Simulation summary

formula & symmetry & theory & remark & result \\
\hline
Zn₃Mg₂O₅ & #8 & DFT (PBEsol) & - & εs 8.1 \\
Mo₃ZrS₄Se₂Te₂ & #1 & rVV10 & doubtful: it relaxed to a cell whose proportions differ from the given one's by over 8% & volume 21.9 A^3/atom \\
BeKP & #187 & hybrid DFT (HSE06) & - & lowest optical-branch frequency at the BZ center (negative for an imaginary mode) 128.0 1/cm \\
AlIrHfSr & #216 & HSE03 & - & calculated minimum direct energy gap 1.677 eV; hole effective mass (harmonic mean over directions) 0.353 mₑ \\